PBEsol gives rhombohedral Al1 As4 Cd4 Ga3 S4 (R3m) an incompressibility of 65 GPa.

r2SCAN gives the CrB-type VB(100) surface (6.0 Å thick) a calculated VBM–CBM gap of 0.00 eV. In the lab, bulk VB (Cmcm) shows a band gap of 0 eV (metallic, no gap).

rVV10 predicts that a 2D sheet of rhombohedral Mg1 Te1 (R-3m) (number of layers: 4) has a cleavage energy of 0.27 J/m2.

HSE06+D3(BJ) predicts that rhombohedral Br1 H1 Hf1 Se1 (R3m) has a calculated smallest valence-to-conduction band gap at the same k-point of 3.033 eV and a m_h* (harmonic average over directions) of 0.659 mₑ.

SevenNet-l3i5 (machine-learned potential) gives F substituting for O (next to 3 Ir) in TiIr3O8 (R-3) (1 in 16) a substitution energy E_sub of -0.25 eV.

PBEsol predicts that a neutral Zn monovacancy in trigonal Ag2 Ca3 P4 Zn2 (P-3m1) (supercell of 33 atoms) has a N(E) within ~0.4 eV of E_F of 0.244 states/eV per atom.

r2SCAN predicts that a Ge atom occupying an Al lattice site in tetragonal Al1 Ca2 Ga4 Zn3 (P-4m2) (substituted fraction x = 1/4) has an a of 4.134 angstrom, a c of 11.07 angstrom, an average distance from the dopant site to its 8 nearest neighbors of 2.795 angstrom and a lattice volume change on a per-atom basis of 0.345 %.

EV93 gives Ag2Co6CuIrAl6 (I4mm) a N(E) within ~0.4 eV of E_F of 0.629 states/eV per atom, a DOS spin polarization near E_F of -40.37 % and a maximum site-projected spin moment of 1.748 μB.